Simulation summary

Ba<sub>4</sub>La<sub>2</sub>Cu<sub>6</sub>O<sub>13</sub> (Fmmm, orthorhombic) by r²SCAN and HSE06 => wavenumber of the highest-lying longitudinal polar phonon 676 cm^-1
BaSiS3 (C2/c) by r²SCAN and r²SCAN+rVV10 => wavenumber of the highest-lying longitudinal polar phonon 640 cm^-1
BaSr2CaSe4 (P2/m) by r²SCAN and r²SCAN+rVV10 => wavenumber of the highest-lying longitudinal polar phonon 219 cm^-1
CuAl<sub>5</sub>Se<sub>8</sub> (C2, monoclinic) by r2SCAN => wavenumber of the highest-lying longitudinal polar phonon 426 cm^-1